1. tetragonal WSi2 [I4/mmm], (001) surface, 11.8 Å film: DFT-PBE near-Fermi-level density of states (DOS, window half-width ≈ 0.2 eV) 0.528 states/eV per atom
2. MoReS4 [C2/m, monoclinic], 2D form, 2 layers thick: LDA (VWN) near-Fermi-level density of states (DOS, window half-width ≈ 0.2 eV) 0.499 states/eV per atom
3. TiNbO4(010) surface [Cmmm, orthorhombic], 13.7 Å thick: DFT-PBE near-Fermi-level density of states (DOS, window half-width ≈ 0.2 eV) 0.589 states/eV per atom
4. SrSnP(100) surface [P4/nmm, tetragonal], 4.3 Å thick: DFT-r2SCAN near-Fermi-level density of states (DOS, window half-width ≈ 0.2 eV) 0.310 states/eV per atom
5. C40 TaSi2(0001) surface, 4.4 Å thick: DFT-PBEsol near-Fermi-level density of states (DOS, window half-width ≈ 0.2 eV) 0.595 states/eV per atom
6. VWSi4(010) surface [Cmmm, orthorhombic], 15.6 Å thick: LDA (VWN) near-Fermi-level density of states (DOS, window half-width ≈ 0.2 eV) 0.540 states/eV per atom
7. Ni2AuSn(001) surface [Cmcm, orthorhombic], 6.4 Å thick: vdW-DF-cx near-Fermi-level density of states (DOS, window half-width ≈ 0.2 eV) 0.655 states/eV per atom
8. PtPdSi [I-4m2, tetragonal]: r2SCAN+rVV10 near-Fermi-level density of states (DOS, window half-width ≈ 0.2 eV) 0.428 states/eV per atom, Fermi velocity averaged over the Fermi surface 6.945 10⁵ m/s
9. cubic CoSe2(001) surface [Pa-3, cubic], 11.7 Å thick: DFT-PBE (remark: doubtful) near-Fermi-level density of states (DOS, window half-width ≈ 0.2 eV) 0.497 states/eV per atom, spin polarization near the Fermi level -22.63 %, largest atomic spin magnetic moment 0.587 μB
10. InBP2 [R3m]: PBE+D3(BJ) near-Fermi-level density of states (DOS, window half-width ≈ 0.2 eV) 0.078 states/eV per atom
11. TaWS4 [Cm, monoclinic], 2D form, 2 layers thick: rVV10 near-Fermi-level density of states (DOS, window half-width ≈ 0.2 eV) 0.417 states/eV per atom
12. D022-TiGa3 [I4/mmm], (100) surface, 5.6 Å film: DFT (LDA) near-Fermi-level density of states (DOS, window half-width ≈ 0.2 eV) 0.829 states/eV per atom